[r2SCAN] orthorhombic Sc₆FeCo₅ (Immm): minimum Sc–Co interatomic distance = 2.71 Å, minimum Sc–Fe interatomic distance = 2.75 Å
[r2SCAN] hexagonal Ba₂Sr₃Al₅Sn (P6̄m2): incompressibility = 36 GPa
[r2SCAN] monoclinic Tl₂Ag₂HgF₆ (C2/m): formation energy from the elements = -1.5 eV/atom
[r2SCAN+U] monoclinic Ag₃CuF₇ (Cc): EFG V_zz (Cu) = -20.3 ×10²¹ V/m², electric field gradient asymmetry η at the copper nucleus = 0.14, Cu NQCC (absolute value) = 108 MHz, highest nuclear quadrupole resonance frequency of copper = 54.2 MHz
[HSE06] K3TaPo4 (I-43m): calculated smallest direct band-gap energy E_g,dir = 1.54 eV, calculated electronic band gap E_g with SOC included = 1.02 eV, calculated minimum vertical band gap in the presence of SOC = 1.02 eV
[r2SCAN+U] Ba3CoSb2O9 (P-3m1): minimum Sb–O interatomic distance = 1.95 Å, minimum Co–O interatomic distance = 2.13 Å, minimum Ba–O interatomic distance = 2.86 Å
[r2SCAN+rVV10] monoclinic POCl₂F (P2₁/c): mean P Bader volume = 4.3 Å³, mean O Bader volume = 19.5 Å³, mean Cl Bader volume = 31.3 Å³, mean F Bader volume = 16.0 Å³
[r2SCAN+rVV10] triclinic C₁₀H₁₄CuN₂O₆Se (P1̄): EFG V_zz (Cu) = -10.7 ×10²¹ V/m², electric field gradient asymmetry η at the copper nucleus = 0.01, Cu NQCC (absolute value) = 56.7 MHz, highest nuclear quadrupole resonance frequency of copper = 28.3 MHz, EFG V_zz (Se) = -33.8 ×10²¹ V/m², electric field gradient asymmetry η at the selenium nucleus = 0.12